Simulation summary

CaCu3Si2Ge2O12 (C2/m) by MACE-MPA-0 (machine-learned potential) -> compression modulus 216 GPa
Bi3Nb12Sb (No. 202) by PET-MAD-S 1.6 (machine-learned potential) -> compression modulus 143 GPa
GePdY2 (No. 11) by PET-MAD-S 1.6 (machine-learned potential) -> compression modulus 83 GPa
MgBePb2P4 (I-4) by PBEsol -> compression modulus 61 GPa
Co3MoNb3 (No. 183) by r2SCAN -> compression modulus 234 GPa
CrGaInO6Sc (No. 146) by PET-OMat-S (machine-learned potential) -> compression modulus 175 GPa
InAlBP3 (P3m1) by PET-OMAD-S (machine-learned potential) -> compression modulus 85 GPa
ZnCuS2 (P-4m2) by r2SCAN -> compression modulus 83 GPa
BaCoMnP2 (No. 119) by r2SCAN -> compression modulus 96 GPa
SrCuZnGe2 (P4/nmm) by PBEsol -> compression modulus 71 GPa
EuIrPt (No. 74) by MACE-MPA-0 (machine-learned potential) -> compression modulus 149 GPa
Ag6Pd7 (No. 166) by PET-MAD-S 1.6 (machine-learned potential) -> compression modulus 123 GPa
N4Sc4Ti (No. 87) by PET-OMat-S (machine-learned potential) -> compression modulus 163 GPa
HfOZr2 (No. 5) by MACE-MPA-0 (machine-learned potential) -> compression modulus 156 GPa
AlAs2Hf5Zr (No. 38) by PET-OMat-S (machine-learned potential) -> compression modulus 126 GPa
As4MgSi2Zn (No. 40) by SevenNet-0 (machine-learned potential) -> compression modulus 53 GPa